Calculated properties

Task: estimate the PET-OMat-S (machine-learned potential) result for the tetragonal Fe1 Ru1 Ti6 (100) surface (I4/mmm, tetragonal) (8.5 Å thin film).
Answer: surface formation energy 1.7 J m⁻²

Q: What does PBEsol give for the L12 TiAl$_{3}$ (111) surface (Pm$\bar{3}$m, cubic) (11.4 Å thin film)?
A: The surface formation energy is 1.1 J m⁻².

Task: estimate the MACE-MPA-0 (machine-learned potential) result for the rhombohedral Cd2 Mg1 Se5 Zn2 (11$\bar{2}$0) surface (R3m, rhombohedral) (6.2 Å thin film).
Answer: surface formation energy 0.3 J m⁻²

Q: What does r2SCAN+rVV10 give for the monoclinic Fe2 Ni5 Pt2 (001) surface (C2/m, monoclinic) (12.5 Å thin film) (remark: doubtful: it includes the strain energy of another functional's geometry)?
A: The surface formation energy is 2.1 J m⁻².

Task: estimate the r2SCAN result for the monoclinic C3 Ti2 V2 (010) surface (C2/m, monoclinic) (4.5 Å thin film) (remark: doubtful: it includes the strain energy of another functional's geometry).
Answer: surface formation energy 3.5 J m⁻²

Task: estimate the r2SCAN result for the L21 TiMn$_{2}$Al (110) surface (4.2 Å thin film) (remark: doubtful).
Answer: surface formation energy 1.9 J m⁻²

Q: What does LDA give for the monoclinic Al1 K1 S2 (001) surface (C2/c, monoclinic) (10.1 Å thin film) (remark: doubtful: it includes the strain energy of another functional's geometry)?
A: The surface formation energy is 0.7 J m⁻².

Task: estimate the WC result for the monoclinic Mg1 O4 Ru1 (001) surface (P2$_{1}$/c, monoclinic) (10.0 Å thin film) (remark: doubtful: it includes the strain energy of another functional's geometry).
Answer: surface formation energy 1.2 J m⁻²

Task: estimate the vdW-DF-cx result for the tetragonal In2 Ni4 Sr1 (101) surface (I4/mcm, tetragonal) (8.3 Å thin film) (remark: doubtful: it includes the strain energy of another functional's geometry).
Answer: surface formation energy 1.6 J m⁻²

Task: estimate the HSE06 result for the tetragonal ordered In$_{0.8}$Ga$_{0.2}$P (100) surface (I$\bar{4}$m2, tetragonal) (4.1 Å thin film).
Answer: surface formation energy 0.6 J m⁻²

Task: estimate the r2SCAN+D3(BJ)-ATM+SOC result for the hexagonal B4 Ta1 V1 (11$\bar{2}$0) surface (P6/mmm, hexagonal) (9.1 Å thin film).
Answer: surface formation energy 3.1 J m⁻²

Task: estimate the PBEsol+SOC result for the Ni3Sn-type UPt$_{3}$ (0001) surface (5.0 Å thin film) (remark: doubtful).
Answer: surface formation energy 1.6 J m⁻²

Task: estimate the HSE06 result for the tetragonal Au4 Ga1 Sb2 Sn1 (100) surface (I4/mmm, tetragonal) (5.6 Å thin film) (remark: doubtful: it includes the strain energy of another functional's geometry).
Answer: surface formation energy 0.4 J m⁻²

Q: What does rev-vdW-DF2 give for the tetragonal Ru1 Ta5 (110) surface (P4/mmm, tetragonal) (6.8 Å thin film) (remark: doubtful: it includes the strain energy of another functional's geometry)?
A: The surface formation energy is 2.9 J m⁻².

Q: What does BLYP give for the cubic Mg1 Pd1 Rh1 Sc1 (110) surface (F$\bar{4}$3m, cubic) (6.7 Å thin film) (remark: doubtful: it includes the strain energy of another functional's geometry)?
A: The surface formation energy is 1.0 J m⁻².

Q: What does rVV10+SOC give for the (100) surface of RuFeSi (Cmcm) (3.8 Å film) (remark: doubtful: it includes the strain energy of another functional's geometry)?
A: The surface formation energy is 2.3 J m⁻².

Q: What does r2SCAN+D3(BJ)-ATM give for the monoclinic ordered Sr$_{0.2}$Ca$_{0.8}$O (010) surface (C2/m, monoclinic) (6.8 Å thin film)?
A: The surface formation energy is 1.7 J m⁻².

Q: What does PBEsol give for the (010) surface of CaZr5N6 (C2/m) (14.6 Å film)?
A: The surface formation energy is 3.2 J m⁻².

Q: What does r2SCAN give for the monoclinic Bi2 Ge2 O7 (110) surface (C2/m, monoclinic) (17.0 Å thin film)?
A: The surface formation energy is 0.5 J m⁻².

Task: estimate the MS-PBEl result for the (110) surface of MgNbPt2 (P4/mmm) (6.1 Å film) (remark: doubtful: it includes the strain energy of another functional's geometry).
Answer: surface formation energy 2.0 J m⁻²

Task: estimate the PBEsol result for the hexagonal B1 P2 Ti6 (10$\bar{1}$0) surface (P$\bar{6}$2m, hexagonal) (5.6 Å thin film).
Answer: surface formation energy 2.5 J m⁻²

Q: What does r2SCAN give for the cubic Fe1 Ir1 Ti2 (110) surface (Fm$\bar{3}$m, cubic) (6.4 Å thin film) (remark: doubtful)?
A: The surface formation energy is 2.3 J m⁻².

Task: estimate the PBEsol result for the trigonal C3 Hf2 V1 (10$\bar{1}$0) surface (P$\bar{3}$m1, trigonal) (10.9 Å thin film).
Answer: surface formation energy 3.2 J m⁻²

Q: What does HSE06 give for the orthorhombic Al1 In4 P1 Sb4 (100) surface (Imm2, orthorhombic) (6.7 Å thin film)?
A: The surface formation energy is 0.5 J m⁻².

Q: What does r2SCAN+SOC give for the rhombohedral Ag1 Cs3 K2 Sb2 (11$\bar{2}$0) surface (R$\bar{3}$m, rhombohedral) (9.3 Å thin film) (remark: doubtful: it includes the strain energy of another functional's geometry)?
A: The surface formation energy is 0.3 J m⁻².

Q: What does PET-OMAD-S (machine-learned potential) give for the rhombohedral Ge4 S4 Sn1 Te1 (11$\bar{2}$0) surface (R3m, rhombohedral) (5.8 Å thin film)?
A: The surface formation energy is 0.5 J m⁻².

Q: What does PBEsol give for the trigonal In1 La2 Pd6 (10$\bar{1}$1) surface (P$\bar{3}$m1, trigonal) (15.5 Å thin film)?
A: The surface formation energy is 1.2 J m⁻².

Q: What does r2SCAN give for the trigonal As1 Au2 Ca2 Sb1 (11$\bar{2}$0) surface (P3m1, trigonal) (9.0 Å thin film) (remark: doubtful: it includes the strain energy of another functional's geometry)?
A: The surface formation energy is 0.6 J m⁻².

Task: estimate the PBEsol result for the tetragonal Ag8 Al1 (100) surface (I4/mmm, tetragonal) (17.1 Å thin film).
Answer: surface formation energy 1.2 J m⁻²

Q: What does PBEsol give for the orthorhombic C2 Co1 La1 (010) surface (Amm2, orthorhombic) (11.3 Å thin film)?
A: The surface formation energy is 2.0 J m⁻².

Task: estimate the TM result for the (110) surface of PdAl4Si (I41/amd) (6.3 Å film) (remark: doubtful: it includes the strain energy of another functional's geometry).
Answer: surface formation energy 1.3 J m⁻²

Task: estimate the PET-MAD-S 1.6 (machine-learned potential) result for the (11-20) surface of B2NP (R3m) (4.4 Å film).
Answer: surface formation energy 1.1 J m⁻²